Compound	Symmetry	Case	Theory	Remark	Result
CuAu-type GaInP2	-	P_In center	r²SCAN with HSE06 band edges	-	unpaired electron number in the q = +2 state 0.00; unpaired electron number in the q = +1 state 1; unpaired electron number in the q = 0 state 0.00; unpaired electron number in the q = -1 state 1
DyPSe3S	P-1, no. 2	F_S center	r²SCAN+rVV10 with HSE06 band edges	4f levels left out	(0/-) charge transition level above the VBM 1.13 eV; (0/-) charge transition level below the CBM 1.00 eV
aluminum nitride	F-43m, no. 216	Ti_Al center, in the growth that favours it most	r²SCAN with HSE06 band edges	further charges may be stable	formation energy in the +1 charge state with the Fermi level at the valence band maximum -1.68 eV
AlZnLa3S7	P63, no. 173	In_Zn center	r²SCAN with HSE06 band edges	further charges may be stable	unpaired electron number in the q = +1 state 0.00; unpaired electron number in the q = 0 state 1; unpaired electron number in the q = -1 state 0.00